Simulation summary

Compound & Symmetry & System & Theory & Remark & Result & lab value \\
\hline
antifluorite Rb2Se & Fm-3m & -1.2% biaxial strain in the (001) plane & DFT (PBEsol) & doubtful & hole mass (harmonic mean over directions) 2.247 m_e & - \\
wurtzite ZnO & P6$_{3}$mc, no. 186 & biaxial ε$_{∥}$ = -0.75%, (0001) plane & DFT-LDA & - & hole mass (harmonic mean over directions) 0.456 m_e; energy relative to the unstrained cell 1.015 meV/atom; mean in-plane stress, positive in tension -1.808 GPa & unstrained ZnO (wurtzite, P63mc): hole mass = 0.59 m_e \\
tetragonal CsAuCl$_{3}$ perovskite & I4/mmm, no. 139 & - & DFT (PBEsol) & - & hole mass (harmonic mean over directions) 0.197 m_e; shear modulus (Hill average) 7.12 GPa; Young's modulus (Hill average) 18.71 GPa; elastic constant C11 29.83 GPa; elastic constant C12 18.58 GPa; elastic constant C13 4.98 GPa & - \\
rock-salt PbSe & - & biaxial ε$_{∥}$ = +2.25%, (001) plane & WC & doubtful: the gap is so narrow that the bands may be inverted & hole mass (harmonic mean over directions) 0.100 m_e & unstrained PbSe (halite, Fm-3m): hole mass = 0.34 m_e \\